Calculated properties

| crystal | space group | system | theory | theoretical band gap [eV] |
|---|---|---|---|---|
| GaAlN2 | P3m1 | (11-20) surface, 6.3 Å film | PBE0@PBE | 4.14 |